Simulation summary

1. tetragonal GdSi2: DFT-r2SCAN elastic stiffness C11 123 GPa, elastic stiffness C12 54.7 GPa, elastic stiffness C13 85.3 GPa, elastic stiffness C33 116 GPa, elastic stiffness C44 27.7 GPa, elastic stiffness C66 53.4 GPa